{"compound": "polar orthorhombic (Pca21) HfO2", "system": "(101) film at 0% biaxial strain, uniform polarization reversal with oxygen crossing the cation planes, through Pbcm", "method": "HSE06 on r2SCAN+rVV10 geometries", "remark": "not checked against measurements", "energy barrier to polarisation reversal, ΔEb [meV per formula unit]": 201.1}
{"compound": "Zn and Hf co-doped wurtzite AlN (25% and 25% of cation sites, respectively)", "system": "zero stress, single Al24Zn12Hf12N48 SQS, homogeneous polarization switching via the nonpolar h-BN-like phase", "method": "GGA-PBEsol", "remark": "not checked against measurements", "energy barrier to polarisation reversal, ΔEb [meV per formula unit]": 90.1, "reaction energy of polarization switching, E_final − E_initial, without dopant rearrangement [meV per formula unit]": -6.8, "spontaneous polarisation along c, taken as half the switched charge [μC/cm²]": 109.4}
{"compound": "polar orthorhombic HfO2 (No. 29) with Al on 6.25% of cation sites, filling adjacent cation planes perpendicular to the b axis one after another, and compensating vacancies on 1.56% of O sites", "system": "shift-across path via Pbcm (O crosses the cation planes), homogeneous reversal, Hf30Al2O63 cell, zero stress", "method": "GGA-PBEsol", "remark": "not checked against measurements", "energy barrier to polarisation reversal, ΔEb [meV per formula unit]": 174.1, "reaction energy of polarization switching, E_final − E_initial, without dopant rearrangement [meV per formula unit]": 0.0, "spontaneous polarisation along c, taken as half the switched charge [μC/cm²]": 73.8}
{"compound": "vacancy-compensated Y-doped Pca2₁ Hf0.5Zr0.5O2, Y on 6.25% of cation sites and vacancies on 1.56% of O sites", "system": "(111) thin film, -2% epitaxial strain, one Hf15Zr15Y2O63 SQS supercell, lowest unconstrained path found for ferroelectric switching of 32 f.u.", "method": "HSE06 on r2SCAN+rVV10 geometries", "remark": "not checked against measurements", "energy barrier to polarisation reversal, ΔEb [meV per formula unit]": 36.2}
{"compound": "wurtzite GaN with B on 16.7% of the cation sites", "system": "stress-free, one quasi-random Ga40B8N48 cell, uniform polarization reversal through the layered hexagonal structure", "method": "GGA-PBEsol", "remark": "not checked against measurements", "energy barrier to polarisation reversal, ΔEb [meV per formula unit]": 391.6, "reaction energy of polarization switching, E_final − E_initial, without dopant rearrangement [meV per formula unit]": 3.1}
{"compound": "polar orthorhombic (Pca21) Hf0.5Zr0.5O2 with Ge on 6.25% of the cation sites", "system": "(001) film at -3% biaxial strain, one quasi-random Hf15Zr15Ge2O64 cell, uniform polarization reversal through the tetragonal structure", "method": "GGA-PBEsol", "remark": "not checked against measurements", "energy barrier to polarisation reversal, ΔEb [meV per formula unit]": 64.5, "reaction energy of polarization switching, E_final − E_initial, without dopant rearrangement [meV per formula unit]": 9.4, "spontaneous polarisation along c, taken as half the switched charge [μC/cm²]": 57.9}
{"compound": "polar o-Hf0.5Zr0.5O2 co-doped on the cation sublattice with In (6.25%) and Ta (6.25%)", "system": "no applied stress, one quasirandom Hf14Zr14In2Ta2O64 supercell, single-domain homogeneous reversal by way of the T phase (P4_2/nmc)", "method": "r2SCAN meta-GGA", "remark": "not checked against measurements", "energy barrier to polarisation reversal, ΔEb [meV per formula unit]": 57.8, "reaction energy of polarization switching, E_final − E_initial, without dopant rearrangement [meV per formula unit]": -1.8, "spontaneous polarisation along c, taken as half the switched charge [μC/cm²]": 51.4}
{"compound": "polar orthorhombic (Pca21) HfO2 with Al on 12.5% of the cation sites, Ce on 6.25% of the cation sites and compensating vacancies on 3.12% of the O sites", "system": "stress-free, one quasi-random Hf26Al4Ce2O62 cell, lowest unconstrained path found for polarization reversal in 32 formula units", "method": "r2SCAN meta-GGA", "remark": "not checked against measurements; the path passes a structure below both polar states", "energy barrier to polarisation reversal, ΔEb [meV per formula unit]": 9.4}
{"compound": "w-GaN:La with La at 16.7% of cation sites", "system": "(0001) thin film, 0% epitaxial strain, one Ga40La8N48 SQS supercell, lowest unconstrained path found for ferroelectric switching of 48 f.u.", "method": "r2SCAN+rVV10", "remark": "not checked against measurements", "energy barrier to polarisation reversal, ΔEb [meV per formula unit]": 70.0}
{"compound": "wurtzite GaN with substitutional Mg on 6.25% of cations, charge-compensated by N vacancies on 2.08% of the N sublattice", "system": "zero stress, single Ga45Mg3N47 SQS, homogeneous polarization switching via the nonpolar h-BN-like phase", "method": "r2SCAN+rVV10", "remark": "not checked against measurements", "energy barrier to polarisation reversal, ΔEb [meV per formula unit]": 419.5, "reaction energy of polarization switching, E_final − E_initial, without dopant rearrangement [meV per formula unit]": -1.2}
{"compound": "polar orthorhombic (Pca21) ZrO2 with Sr on 3.12% of the cation sites and compensating vacancies on 1.56% of the O sites", "system": "(001) film at -3% biaxial strain, one quasi-random Zr31SrO63 cell, uniform polarization reversal through the tetragonal structure", "method": "r2SCAN+rVV10", "remark": "not checked against measurements", "energy barrier to polarisation reversal, ΔEb [meV per formula unit]": 43.0, "reaction energy of polarization switching, E_final − E_initial, without dopant rearrangement [meV per formula unit]": 35.5, "spontaneous polarisation along c, taken as half the switched charge [μC/cm²]": 55.5}
{"compound": "w-AlN:Y with Y at 33.3% of cation sites", "system": "zero external stress, single Al32Y16N48 SQS cell, lowest-lying free (unconstrained) switching path found, 48-f.u. cell", "method": "DFT-LDA", "remark": "not checked against measurements", "energy barrier to polarisation reversal, ΔEb [meV per formula unit]": 31.7}